DFT results

PBEsol+U run on 4H-ZnS finished: theoretical minimum vertical band gap = 2.320 eV; vs observed: band gap = 3.85 eV (4H)
PET-MAD-S 1.6 (machine-learned potential) run on CaGeH4 (P-6m2, #187) (remark: doubtful: it relaxed to a cell whose proportions differ from the given one's by over 8%) finished: lowest zone-center optical phonon frequency (negative if imaginary) = -661.7 cm-1